First-principles data

wurtzite GaN [P6$_{3}$mc, #186], uniaxial [0001] strain of -2% by DFT (PBEsol) (remark: doubtful) => applied uniaxial stress (σ > 0 for tension) -7.202 GPa
tetragonal MgH$_{2}$, uniaxial [110] strain of -0.5% by DFT (PBEsol) (remark: doubtful) => applied uniaxial stress (σ > 0 for tension) -0.568 GPa
Sn$_{2}$GeSi [P-4m2, #115], uniaxial [001] strain of +1% by DFT (PBEsol) (remark: doubtful) => applied uniaxial stress (σ > 0 for tension) 0.590 GPa
cubic ZnS, uniaxial [110] strain of +2% by DFT (PBEsol) (remark: doubtful) => applied uniaxial stress (σ > 0 for tension) 1.681 GPa
Li$_{3}$Au [Fm-3m, #225], uniaxial [001] strain of -1.5% by DFT (r2SCAN) => applied uniaxial stress (σ > 0 for tension) -0.153 GPa